Computed values

Within DFT-PBEsol, CuIn4 (I4/mmm, tetragonal) is found to have a density of states within about 0.2 eV of the Fermi level of 0.395 states/eV per atom.
MnSi (P63/mmc) (started as NiAs type) was studied in DFT (r2SCAN) (remark: doubtful: it includes the strain energy of another functional's geometry), where its energy relative to the P213 structure equals 202.6 meV/atom.
Within DFT-PBEsol, MgHf2O5 (Cmcm, orthorhombic) is found to have a shear modulus (Hill average) of 66.53 GPa, a Young's modulus (Hill average) of 175.4 GPa, a Poisson's ratio (Hill average) of 0.318, a longitudinal speed of sound in a polycrystal of 5.835 km/s and a transverse speed of sound in a polycrystal of 3.013 km/s.
Within rVV10, NbSi2C3 (P3m1) is found to have a density of states within about 0.2 eV of the Fermi level of 0.377 states/eV per atom.